Calculated properties

Task: estimate the MACE-MPA-0 (machine-learned potential) result for HfTiMg2O6 (space group R3).
Answer: volume 11 Å³/atom

Q: What does LDA give for Al2AsSb (space group R3m) (ε_biax = -1.5% in the (0001) plane)?
A: The volume is 25 Å³/atom.

Q: What does SevenNet-l3i5 (machine-learned potential) give for Al3BSb4 (space group R3m)?
A: The volume is 27 Å³/atom.

Q: What does PET-OMAD-S (machine-learned potential) give for ZnGaInO4 (space group R3m) (ε_biax = +0.75% in the (0001) plane)?
A: The volume is 12 Å³/atom.